Calculated properties

zincblende silicon carbide, silver-for-silicon substitution, 3C polytype, charge -1, spin 1, about C3v symmetry, nucleus: Ag with 4 C at 2.12 to 2.15 Å, part of the defect, 2.15 Å from the atom with the most spin | r²SCAN on HSE06 geometries (remark: transition-metal guests' couplings missed their lab check; the orbital term is left out, and may be large) | anisotropic ¹⁰⁷Ag hyperfine constant b (A_∥ = a + 2b) 10.1 MHz
α-aluminium oxide, carbon-for-aluminum substitution, total magnetic moment 0 μB for q = -1 and 1 μB for q = -2, metastable configuration at q = -1 | HSE06 (remark: it has rearranged away from the named sites; one charge is never the lowest (negative U)) | mass-weighted structural difference ΔQ = (Σ m_i ΔR_i²)^½ between charge states -1 and -2 6.18 amu^½ Å | maximum ionic displacement between the -1 and -2 charge states 0.95 Å
β-gallia (C2/m), complex formed by a titanium-for-gallium substitution and a calcium-for-gallium substitution, minimum-energy configuration at every charge state | HSEsol (remark: the supercell may bias an open shell's anisotropy; not checked against measurements) | P_min (q = +1, E_F at VBM), lowest principal value of the elastic dipole tensor P_ij (P > 0 for expansion) 8.4 eV | middle of the three eigenvalues of the elastic dipole P, charge state q = +1, Fermi level pinned at the VBM, P > 0 for expansion 13.9 eV | most positive principal value of the elastic dipole tensor for charge state +1, Fermi level pinned at the VBM (positive for an expansive defect) 17.7 eV
W adatom on WSi₂(103) (C11b, Si/W-terminated), bulk-terminated surface | RPBE (remark: the same calculation in r2SCAN missed its lab check on pure metals' adatoms; its lowest form is W on Si's site plus Si adatom; this ideal face wouldn't be stable in equilibrium) | migration barrier along [010] 0.49 eV | migration energy barrier E_m along [010] with respect to the path's lowest metastable configuration 0.30 eV | TS energy along [010] relative to the unreconstructed defect 0.16 eV
Si₄₄O₆₆ model of amorphous SiOₓ with x = 1.5, reaction Si-Si + H2 → Si-H + H-Si of one molecule with one Si-Si bond, lowest located in a site search for this bond type | PBE0-D3(BJ) on r²SCAN+rVV10 geometries (remark: barely checked against measurements; the glass is a bond-switching model; probably about 0.2 eV too low, to judge by coupled cluster on molecules) | TS energy (relative to the isolated molecule and bare glass) 1.76 eV
TiO₂(001) (anatase, hydroxylated, terminal OH at 4.7 nm⁻²), O atom (in CH3O3S; bonded to S, and to Ti of the surface; one of 2 alike) of the adsorbed product of the step OH* + MeSO3H → O3SMe* + H2O, surface coverage 0.78 nm⁻² | PBEsol ΔSCF on r²SCAN+rVV10 geometries (remark: its lab check passed, but had no case like this; the real surface's full reconstruction is left out; the product may have lower forms) | O 1s binding energy (referenced to the vacuum level of the adsorbate-free surface, calibrated to one measured line) 537.78 eV | O 1s relative binding energy (substrate line set to zero) 2.10 eV
gaseous GeCl2Br, name: bromodichlorogermyl radical | binary-encounter-Bethe (BEB) theory on Hartree-Fock orbitals with an ωB97M-V threshold (remark: this method missed its lab check) | maximum total electron-impact ionization cross section 12.8 Å²
the aqueous cleavage of the Al-As bond of AlCl2(H2O)-AsH2 (a cluster model of AlAs) by HCl, 3 further explicit waters, etchant at 1 mol/L, its parts already together, a path on which the metal first binds the new group | r²SCAN-D4/SMD//B3LYP-D4 (remark: this method missed its lab check; includes the metal's uptake of water; the metal may hold too few waters) | ΔG(separated reactants → reactant complex) at 25 °C 0.5 kJ mol⁻¹ | free energy ΔG at 25 °C of the first activated complex, for transfer of H, taking the separated reactants as zero 10.1 kJ mol⁻¹ | Gibbs energy of I1 relative to the free reactants, with the bond whole and no new non-water group on the metal, at 25 °C -77.1 kJ mol⁻¹ | relative free energy of TS2 at 25 °C (Al-Cl bond formation, separated reactants taken as zero) -27.5 kJ mol⁻¹ | relative Gibbs energy ΔG of INT2 (bond uncleaved, incoming non-water group bound to the metal, 25 °C, separated reactants as zero) -54.8 kJ mol⁻¹ | ΔG of the product complex vs. separated reactants (25 °C) -82.8 kJ mol⁻¹
F_i defect in amorphous Ga-Zn oxide, cation ratio Ga:Zn = 1:1, site where it relaxes to a fluoride ion in charge state -1, F coordinated to two Zn atoms at 1.94 and 1.99 Å, E_F at the CBM, relative to ½F₂ | DD-PBE0 (remark: a learned potential made the glass; not checked against measurements; one site in one model; includes a lasting rearrangement of the glass) | ΔE_f (charge -1) -4.34 eV
initially bare Pd(111), after adsorbing 7.6 Br per nm², 0.79 nm² cell | rev-vdW-DF2//r²SCAN+rVV10 (remark: a rebuilt layer, which a real surface needn't reach; its electronic state is in doubt; r2SCAN+rVV10 missed its lab check on level shifts; r2SCAN+rVV10's magnetism here may be an artefact) | surface work function 5.50 eV | work function shift with respect to the unmodified surface 0.00 eV
glassy SnO₂, one Kr atom, transition state at a single cell's bottleneck: centre to nearest atom of the empty glass 1.55 Å, shortest guest–glass separation Kr···O 2.51 Å | r²SCAN+rVV10 (remark: a learned potential made the glass; bonds of the glass change; what the saddle joins is unconfirmed; one of the path's saddles is unconfirmed, so the barrier may be too low; a lower path may be missing; the top is approximate, as no saddle converged) | net atomic charge on Kr (Bader) 0.03 e | maximum atomic displacement of the glass 1.01 Å | strain energy stored in the glass 3.36 eV
bixbyite indium sesquioxide, complex formed by a molybdenum-for-indium substitution and an aluminum-for-indium substitution, minimum-energy configuration at every charge state | HSE06 (remark: the supercell may bias an open shell's anisotropy; its two charges lie on unlike sites or axes; not checked against measurements) | defect level E(+3/+2) − E_v, hydrostatic strain with ΔV/V₀ = -1.5% 1.593 eV | defect level E(+3/+2) − E_v, hydrostatic strain with ΔV/V₀ = +1.5% 1.678 eV | ε(+3/+2) − E_VBM at -2% (001) biaxial strain, lowest-energy orientation 1.534 eV | ε(+3/+2) − E_VBM at +2% (001) biaxial strain, lowest-energy orientation 1.633 eV | (+3/+2) charge transition level above the VBM at -1% strain under uniaxial stress along [110], most favorable defect orientation 1.616 eV | (+3/+2) charge transition level above the VBM at +1% strain under uniaxial stress along [110], most favorable defect orientation 1.641 eV